{"compound": "HfN5VZr3", "space_group": "I4mm, no. 107", "system": "(110)-oriented surface, 9.0-Å-thick slab", "method": "HSE12s", "remark": "not the ground state; doubtful: this k-mesh is coarse for a metal", "electron work function [eV]": 1.80}
{"compound": "P2Pt2SrY", "space_group": "P-3m1, no. 164", "system": "(11-20)-oriented surface, 8.2-Å-thick slab", "method": "r²SCAN", "electron work function [eV]": 3.91}
{"compound": "Hf2TiN", "space_group": "Immm", "system": "(010) surface, 6.1 Å film", "method": "HSE06", "electron work function [eV]": 3.29}
{"compound": "SrCaAuAl", "space_group": "Amm2", "system": "(110) surface, 10.9 Å film", "method": "LDA", "electron work function [eV]": 3.30}